PBEsol ΔSCF on r2SCAN geometries gives P on In's site next to a vacancy of In in zinc-blende InP (space group F-43m) (charge -1, atom: P with 3 In at 2.52 to 2.53 Å, 2.2 Å from the defect) (remark: such values missed their lab check, which had only other elements; one k-point can split like atoms by about 0.3 eV) a P 2p binding energy shift with respect to the pristine bulk of -0.81 eV.